Calculated properties

Crystal, Symmetry, System, Method, Remark, Substitutional energy [eV]
AlCuCaBa, R3m, "aluminum-site zinc (Zn_Al), 1 in every 7 substituted", HSE06, -, 0.0
wolframite-type gallium tantalate, P2/c, "gallium-site bismuth (Bi_Ga), 1 in every 4 substituted", PBEsol, -, 2.6
Ru₂Ca₂O₇, I4₁/amd, "oxygen-site fluorine (F_O) (next to 2 Ru), 1 in every 28 substituted", MS1, doubtful: it includes the strain energy of another functional's geometry, -1.7
Al₄ZnIr₅, P4/mmm, "aluminum-site gallium (Ga_Al) (8-fold site), 1 in every 16 substituted", PET-OMat-S (machine-learned potential), -, 1.2
Co₃V, Pm3̄m, "vanadium-site nickel (Ni_V), 1 in every 8 substituted", MS-PBEl, doubtful: it includes the strain energy of another functional's geometry, 1.4
Ca3NSb, P63/mmc, "Si substituting for Sb, 1 in 6", PBEsol, -, 2.5
IrSc₆Te₂, P31m, "tellurium-site phosphorus (P_Te), 1 in every 12 substituted", r2SCAN, -, -0.6
Bi₂OS₂, Ibam, "bismuth-site magnesium (Mg_Bi), 1 in every 12 substituted", PBEsol, -, -1.1